Crystal, System, Method, Remark, Result
amorphous oxide with a metal composition of In:Ga:Zn = 1:3:6, metal with a share of the trapped electrons at interstitial H (charge -1; with two electrons trapped on metals), r2SCAN ΔSCF, not checked against measurements; a learned potential made the glass; some sites may ionize in a larger cell; most sites include a lasting rearrangement of the glass; most sites are probably less stable than at charge +1, scatter (1σ) of the core-level In 3d binding-energy shift (over 17 sites where that is In) 0.27 eV; scatter (1σ) of the core-level Zn 2p binding-energy shift (over 29 sites where that is Zn) 0.32 eV
amorphous oxide with a metal composition of In:Ga:Zn = 5:1:3, nearest metal to an H on metal at an O vacancy holding one H (charge -1; with two electrons trapped on metals), LAK ΔSCF on r2SCAN geometries, not checked against measurements; a learned potential made the glass; most sites may ionize in a larger cell; most sites are probably less stable than at charge +1, scatter (1σ) of the core-level In 3d binding-energy shift (over 5 sites where that is In) 0.23 eV; scatter (1σ) of the core-level Zn 2p binding-energy shift (over 10 sites where that is Zn) 0.40 eV
amorphous oxide with a metal composition of In:Ga:Zn = 3:2:1, nearest metal to an H on metal at interstitial H (charge -1), r2SCAN ΔSCF, not checked against measurements; a learned potential made the glass; some sites aren't minima in HSE06; some sites include a lasting rearrangement of the glass; most sites probably have a lower form, scatter (1σ) of the core-level In 3d binding-energy shift (over 16 sites where that is In) 0.33 eV
amorphous indium-gallium oxide (1:5 In:Ga), metal atom (of those within 4 Å) whose 1s level changes most at an O vacancy (charge +2), r2SCAN ΔSCF, not checked against measurements; a learned potential made the glass; some sites aren't minima in HSE06; most sites include a lasting rearrangement of the glass, scatter (1σ) of the core-level In 3d binding-energy shift (over 6 sites where that is In) 0.21 eV